Calculated properties

* gas-phase reaction Rh(MeCp)(chd) → Rh(cyclo[CH2CHCHCHCHCH]) + MeCpH, MeCpH: 1-methylcyclopentadiene, chd: 1,3-cyclohexadiene: RPBE//PBE0-D3(BJ) (remark: the same calculation in ωB97M-V missed its lab check on main-group barriers; the saddle lies below the separated products) activation enthalpy at 298 K (one step) 251.1 kJ/mol
* the gas-phase reaction B(OiPr)3 + NH3 → B(NH2)(OiPr)2 + iPrOH: CCSD(T)//PBE0-D3(BJ) (remark: not checked against measurements; the barrier from the reactants' complex may be much higher) activation enthalpy at 298 K (one step, from separated reactants) 110.8 kJ/mol
* vapor-phase conversion of MoO₂Br₂ and SiH₂I₂ into MoO₂BrI and SiH₂BrI by exchange of ligands: CCSD(T)//ωB97X-D3(BJ) (remark: not checked against measurements; its basis overbinds saddles with such heavy atoms, so the barrier is probably too low) activation enthalpy at 298 K (from separated reactants, singlet path) 86.3 kJ/mol
* gas-phase reaction BiEt3 + H2O → BiEt2(OH) + C2H6: PBE0-D3(BJ) (remark: not checked against measurements; the barrier from the reactants' complex may be much higher) activation enthalpy at 298 K (one step, from separated reactants) 149.4 kJ/mol, activation entropy at 298 K and 1 bar (one step, from separated reactants) -139 J/(mol K)
* gas-phase reaction Hf(MeCp)2(CH3)2 + Si(OH)2(OSiH3)2 → Hf(OSi(OH)(OSiH3)2)(MeCp)(CH3)2 + MeCpH, second reactant: a molecular model of a geminal silanol; surface modeled: silica; MeCpH: 1-methylcyclopentadiene: PW6B95-D3(BJ)//ωB97X-D3(BJ) (remark: not checked against measurements; part of the path wasn't followed, so the barrier may be higher) activation enthalpy at 298 K (from separated reactants, singlet path) 51.9 kJ/mol
* gas-phase reaction Hf(MeCp)2Me(OMe) + NH3 → Hf(MeCp)2(NH2)(OMe) + CH4: ωB97M-V//PBE0-D3(BJ) (remark: not checked against measurements; the barrier from the reactants' complex may be much higher) activation enthalpy at 298 K (one step, from separated reactants) 99.9 kJ/mol, Gibbs energy of activation at 298 K and 1 bar (one step, from separated reactants) 150 kJ/mol, Gibbs energy of activation at 500 K and 1 bar (one step, from separated reactants) 183 kJ/mol, Gibbs energy of activation at 700 K and 1 bar (one step, from separated reactants) 214 kJ/mol
* the gas-phase reaction Hf(CH3O)(MeCp)2(CH3) + cyclo[NHSiH2NHSiH2] → Hf(cyclo[NSiH2NHSiH2])(CH3O)(MeCp)(CH3) + MeCpH, second reactant: a molecular model of a silazane ring of two Si; surface modeled: silicon nitride; MeCpH: 1-methylcyclopentadiene: r2SCAN-D4//ωB97X-D3(BJ) (remark: not checked against measurements; a structure keeps a stray imaginary mode) activation enthalpy at 298 K (from separated reactants, singlet path) 92.1 kJ/mol
* the gas-phase reaction Rh(C5Me5)(cod) + H2 → RhH(cod) + C5Me5H, cod: 1,5-cyclooctadiene: PBE0-D3(BJ) (remark: not checked against measurements; the saddle lies below the separated products; oxidative addition wasn't searched) activation enthalpy at 298 K (one step, from separated reactants) 162.2 kJ/mol, activation entropy at 298 K and 1 bar (one step, from separated reactants) -119 J/(mol K)
* gas-phase H₂O activation by Ir(CH₂CHCH₂)(CO)₃ through oxidative addition to yield IrH(CH₂CHCH₂)(OH)(CO)₃: PW6B95-D3(BJ)//ωB97X-D3(BJ) (remark: the same calculation in ωB97M-V missed its lab check on activation energies) activation enthalpy at 298 K (from separated reactants, singlet path) 192.4 kJ/mol
* gas-phase reaction HiPr-amd → CH3CH(CH3)NC(CH3)NC(CH3)CH3 + H2, HiPr-amd: N,N'-diisopropylacetamidine: CCSD(T)//PBE0-D3(BJ) (remark: the same calculation in ωB97M-V missed its lab check on main-group barriers) activation enthalpy at 298 K (one step) 226.7 kJ/mol
* the gas-phase reaction WO2(OiPr)2 → WO2(OH)(OiPr) + propene: r2SCAN-D4//PBE0-D3(BJ) (remark: not checked against measurements) activation enthalpy at 298 K (one step) 195.2 kJ/mol
* the gas-phase reaction GaMe2(NiPr2) → GaHMe2 + iPrN=CMe2: ωB97M(2)//PBE0-D3(BJ) (remark: not checked against measurements) activation enthalpy at 298 K (one step) 137.7 kJ/mol